- ZnInVO₄ (No. 12): r2SCAN+U nearest neighbours (Zn–O) 1.98 Å, nearest neighbours (V–O) 2.02 Å, nearest neighbours (In–O) 2.14 Å
- Sc₁₂Co₆Ru (No. 204): r2SCAN site moments (Sc) -0.14 μB, site moments (Co) 0.89 μB, site moments (Ru) 0.12 μB